Simulation summary

* α-cristobalite SiO2(101) surface with 4.9 single silanol groups per nm², band of the Zn-O stretch of OH bonded to Zn (mixed with the Zn-O stretch of O bonded to Si and Zn; one mode per cell) at the reacting site before the step Zn-O-H* + HfCl4 → Zn-O-HfCl3* + HCl (earlier: ZnMe2 binds at O-H and loses Me as CH4, then H2O replaces the grafted group's Me with OH, releasing CH4), simulation cell of 1.6 nm²: r²SCAN+rVV10 mean length of the stretching bonds 1.807 Å, Cartesian force constant between the bond's two atoms (along the bond) 17.8 eV/Å²